First-principles data

SiCO4 (Cc) by MACE-MPA-0 (machine-learned potential) → lowest zone-centre optic mode frequency (negative when imaginary) 48.09 cm-1
TaSiC₂ (No. 186) by MACE-MPA-0 (machine-learned potential) → lowest zone-centre optic mode frequency (negative when imaginary) 52.46 cm-1
PaPt₃ (No. 194) by GGA-PBEsol → lowest zone-centre optic mode frequency (negative when imaginary) 55.56 cm-1
In3Ga2 (I4/mmm) by PET-OMat-S (machine-learned potential) → lowest zone-centre optic mode frequency (negative when imaginary) 33.33 cm-1
ordered Sn₀.₂Ge₀.₈Se₀.₄Te₀.₆ (No. 8) by PET-OMat-S (machine-learned potential) → lowest zone-centre optic mode frequency (negative when imaginary) 39.91 cm-1
Mg4CdS5 (R3m) by MACE-MPA-0 (machine-learned potential) → lowest zone-centre optic mode frequency (negative when imaginary) 36.95 cm-1
InGaAlAs₃ (No. 44) by PET-MAD-S 1.6 (machine-learned potential) → lowest zone-centre optic mode frequency (negative when imaginary) 62.59 cm-1
BeHg₂Zn₂Te₅ (No. 160) by GGA-PBE → lowest zone-centre optic mode frequency (negative when imaginary) 17.51 cm-1